DFT results

Q: What does a collision-limit estimate on ωB97M(2)//PBE0-D3(BJ) give for the gas-phase reaction Rh(EtCp)(cod) → Rh(cod) + EtCp (cod: 1,5-cyclooctadiene) (remark: not checked against measurements; far from the other functionals)?
A: The upper limit of log10 k∞ (k∞ in s⁻¹) at 200 °C is -26.7, the upper limit of log10 k∞ (k∞ in s⁻¹) at 300 °C is -18.3 and the upper limit of log10 k∞ (k∞ in s⁻¹) at 400 °C is -12.4.

Task: estimate the a collision-limit estimate on PBE0-D3(BJ) result for the gas-phase reaction NH2Cl → NH2 + Cl (remark: not checked against measurements).
Answer: upper limit of log10 k∞ (k∞ in s⁻¹) at 200 °C -11.7, upper limit of log10 k∞ (k∞ in s⁻¹) at 300 °C -6.8 and upper limit of log10 k∞ (k∞ in s⁻¹) at 400 °C -3.3

Q: What does a collision-limit estimate on r²SCAN-D4//PBE0-D3(BJ) give for the gas-phase reaction InCl3(OH2) → InCl3 + H2O (remark: not checked against measurements)?
A: The upper limit of log10 k∞ (k∞ in s⁻¹) at 200 °C is 7.4, the upper limit of log10 k∞ (k∞ in s⁻¹) at 300 °C is 9.0 and the upper limit of log10 k∞ (k∞ in s⁻¹) at 400 °C is 10.0.

Q: What does a collision-limit estimate on ωB97M-V//PBE0-D3(BJ) give for the gas-phase reaction SnMe3(OPh) → SnMe3 + OPh (remark: not checked against measurements)?
A: The upper limit of log10 k∞ (k∞ in s⁻¹) at 200 °C is -13.2, the upper limit of log10 k∞ (k∞ in s⁻¹) at 300 °C is -7.5 and the upper limit of log10 k∞ (k∞ in s⁻¹) at 400 °C is -3.6.

Task: estimate the a collision-limit estimate on ωB97M(2)//PBE0-D3(BJ) result for the gas-phase reaction Se(nPr)Cl → SeCl + nPr (remark: not checked against measurements).
Answer: upper limit of log10 k∞ (k∞ in s⁻¹) at 200 °C -10.6, upper limit of log10 k∞ (k∞ in s⁻¹) at 300 °C -5.5 and upper limit of log10 k∞ (k∞ in s⁻¹) at 400 °C -1.9

Q: What does a collision-limit estimate on CCSD(T)//PBE0-D3(BJ) give for the gas-phase reaction AlH(NMe2)2 → Al(NMe2)2 + H (remark: not checked against measurements)?
A: The upper limit of log10 k∞ (k∞ in s⁻¹) at 200 °C is -23.5, the upper limit of log10 k∞ (k∞ in s⁻¹) at 300 °C is -16.5 and the upper limit of log10 k∞ (k∞ in s⁻¹) at 400 °C is -11.6.

Q: What does a collision-limit estimate on r²SCAN-D4//PBE0-D3(BJ) give for the gas-phase reaction ZrI(OMe)3 → Zr(OMe)3 + I (remark: not checked against measurements)?
A: The upper limit of log10 k∞ (k∞ in s⁻¹) at 200 °C is -21.6, the upper limit of log10 k∞ (k∞ in s⁻¹) at 300 °C is -14.7 and the upper limit of log10 k∞ (k∞ in s⁻¹) at 400 °C is -9.9.

Task: estimate the a collision-limit estimate on PBE0-D3(BJ) result for the gas-phase reaction [ZnH(OEt)]2 → 2 ZnH(OEt) (remark: not checked against measurements).
Answer: upper limit of log10 k∞ (k∞ in s⁻¹) at 200 °C 1.5, upper limit of log10 k∞ (k∞ in s⁻¹) at 300 °C 4.5 and upper limit of log10 k∞ (k∞ in s⁻¹) at 400 °C 6.7

Task: estimate the a collision-limit estimate on r²SCAN-D4//PBE0-D3(BJ) result for the gas-phase reaction Al(thd)3 → Al(thd)2 + thd (thd: 2,2,6,6-tetramethyl-3,5-heptanedionato) (remark: not checked against measurements; the program warned about an electronic state).
Answer: upper limit of log10 k∞ (k∞ in s⁻¹) at 200 °C -24.9, upper limit of log10 k∞ (k∞ in s⁻¹) at 300 °C -16.6 and upper limit of log10 k∞ (k∞ in s⁻¹) at 400 °C -10.8

Task: estimate the a collision-limit estimate on CCSD(T)//PBE0-D3(BJ) result for the gas-phase reaction Hf(NEt2)(OMe)3 → Hf(NEt2)(OMe)2 + OMe (remark: not checked against measurements).
Answer: upper limit of log10 k∞ (k∞ in s⁻¹) at 200 °C -36.0, upper limit of log10 k∞ (k∞ in s⁻¹) at 300 °C -26.3 and upper limit of log10 k∞ (k∞ in s⁻¹) at 400 °C -19.5

Q: What does a collision-limit estimate on CCSD(T)//PBE0-D3(BJ) give for the gas-phase reaction AlH2F → AlH2 + F (remark: not checked against measurements)?
A: The upper limit of log10 k∞ (k∞ in s⁻¹) at 200 °C is -56.2, the upper limit of log10 k∞ (k∞ in s⁻¹) at 300 °C is -43.5 and the upper limit of log10 k∞ (k∞ in s⁻¹) at 400 °C is -34.5.

Task: estimate the a collision-limit estimate on ωB97M-V//PBE0-D3(BJ) result for the gas-phase reaction WCl5(NH2) → WCl4(NH2) + Cl (remark: not checked against measurements).
Answer: upper limit of log10 k∞ (k∞ in s⁻¹) at 200 °C -1.2, upper limit of log10 k∞ (k∞ in s⁻¹) at 300 °C 2.0 and upper limit of log10 k∞ (k∞ in s⁻¹) at 400 °C 4.2

Q: What does a collision-limit estimate on CCSD(T)//PBE0-D3(BJ) give for the gas-phase reaction Sc(tBu)3 → Sc(tBu)2 + tBu (remark: not checked against measurements)?
A: The upper limit of log10 k∞ (k∞ in s⁻¹) at 200 °C is -9.0, the upper limit of log10 k∞ (k∞ in s⁻¹) at 300 °C is -3.9 and the upper limit of log10 k∞ (k∞ in s⁻¹) at 400 °C is -0.3.

Q: What does a collision-limit estimate on ωB97M-V//PBE0-D3(BJ) give for the gas-phase reaction W(NH2)6 → W(NH2)5 + NH2 (remark: not checked against measurements)?
A: The upper limit of log10 k∞ (k∞ in s⁻¹) at 200 °C is -2.2, the upper limit of log10 k∞ (k∞ in s⁻¹) at 300 °C is 1.7 and the upper limit of log10 k∞ (k∞ in s⁻¹) at 400 °C is 4.4.

Q: What does a collision-limit estimate on ωB97M-V//PBE0-D3(BJ) give for the gas-phase reaction Ni(CO)3(PMe3) → Ni(CO)2(PMe3) + CO (remark: not checked against measurements; unsure, as CCSD(T) disagrees)?
A: The upper limit of log10 k∞ (k∞ in s⁻¹) at 200 °C is 6.8, the upper limit of log10 k∞ (k∞ in s⁻¹) at 300 °C is 8.9 and the upper limit of log10 k∞ (k∞ in s⁻¹) at 400 °C is 10.4.

Q: What does a collision-limit estimate on PBE0-D3(BJ) give for the gas-phase reaction BCl3(SMe2) → BCl3 + Me2S (remark: not checked against measurements)?
A: The upper limit of log10 k∞ (k∞ in s⁻¹) at 200 °C is 10.2, the upper limit of log10 k∞ (k∞ in s⁻¹) at 300 °C is 11.5 and the upper limit of log10 k∞ (k∞ in s⁻¹) at 400 °C is 12.5.